{"formula": "interfacial N dangling bond backed by two Si and one Al, with F added, in Si3N4 on the polar faces of Al0.25Ga0.75N", "case": "1.1 Å on the a-Si3N4 side of interface 1, Al0.25Ga0.75N(0001) metal face", "xc": "r2SCAN meta-GGA", "remark": "one site in one model; the site was built around H, so may be tight; a lower structure may be missing; the passivant doesn't stay bonded at the defect; the defect moves or rebonds away from this site; not checked against measurements", "fluorine binding energy (positive when bound, relative to the free atom) for a charge-conserving reaction at q = -1 [eV]": 2.34, "binding energy relative to an isolated F atom with the Fermi level at midgap of Al0.25Ga0.75N (positive = bound) [eV]": 2.37, "E_bind(F) (isolated-atom reference, exothermic positive, E_F = E_CBM of Al0.25Ga0.75N) [eV]": 3.82}